TaW4Mo (P-3m1); rMS-RPBEl; mean atomic volume: 16.0 Å³ per atom
InGa3N4 (R3m, #160); vdW-DF-cx; mean atomic volume: 12.7 Å³ per atom
ZnPtHfMg (F-43m, #216), (001) in-plane biaxial strain of +1.5%; HSE12s; mean atomic volume: 17.2 Å³ per atom
NiZr2Hf (P4/mmm, #123); HISS; mean atomic volume: 19.5 Å³ per atom